DFT results

Calculations on V2Mo3Ru (space group I41/amd) with r2SCAN yield a permittivity at 633 nm (ε1) of 3.7 and a permittivity at 633 nm (ε2) of 35.